First-principles data

GeN2Sr6 (C2/m)
functional: rev-vdW-DF2
D(E) averaged from about 0.2 eV below to about 0.2 eV above E_F: 0.560 states/eV per atom

Cu2LaNi (001) surface (P-1), film 18.0 angstroms in thickness
functional: AM05
D(E) averaged from about 0.2 eV below to about 0.2 eV above E_F: 0.627 states/eV per atom

Ag5Cu4 (10-10) surface (P-3m1), film 9.6 angstroms in thickness
functional: GAM
D(E) averaged from about 0.2 eV below to about 0.2 eV above E_F: 0.272 states/eV per atom

Ti2CrAg (P4/mmm), (110) surface, 8.5 Å film
functional: r2SCAN+rVV10
D(E) averaged from about 0.2 eV below to about 0.2 eV above E_F: 0.947 states/eV per atom

LaP2PdRh (100) surface (P4/nmm), film 6.3 angstroms in thickness
functional: LDA
D(E) averaged from about 0.2 eV below to about 0.2 eV above E_F: 0.630 states/eV per atom

Co2Fe3 (101) surface (P4/mmm), film 11.0 angstroms in thickness
functional: HSE06
D(E) averaged from about 0.2 eV below to about 0.2 eV above E_F: 0.195 states/eV per atom
spin polarisation in the vicinity of the Fermi level: -5.49 %
highest spin magnetic moment among all atomic sites: 3.349 μ_B

BaCuGe3 (100) surface (I4mm), film 9.0 angstroms in thickness
functional: r2SCAN+SOC
remark: doubtful
D(E) averaged from about 0.2 eV below to about 0.2 eV above E_F: 0.311 states/eV per atom

MoRu6 (C2/m)
functional: r2SCAN
D(E) averaged from about 0.2 eV below to about 0.2 eV above E_F: 1.032 states/eV per atom

NbS10W4 (Cm), sheet, N = 2 layers
functional: r2SCAN
D(E) averaged from about 0.2 eV below to about 0.2 eV above E_F: 0.241 states/eV per atom

Cu2Y3Zn4, (001) film, approximately 8 Å thick, indexed in the ordered unit cell, with La on the outermost Y sites
functional: r2SCAN
D(E) averaged from about 0.2 eV below to about 0.2 eV above E_F: 0.996 states/eV per atom

PtPd8Sn2 (Immm), (001) surface, 11.8 Å film
functional: HSE06
D(E) averaged from about 0.2 eV below to about 0.2 eV above E_F: 0.311 states/eV per atom

SrCo2PAs (I4mm), (100) surface, 5.7 Å film
functional: HSE06
D(E) averaged from about 0.2 eV below to about 0.2 eV above E_F: 0.187 states/eV per atom
spin polarisation in the vicinity of the Fermi level: 58.49 %
highest spin magnetic moment among all atomic sites: 1.353 μ_B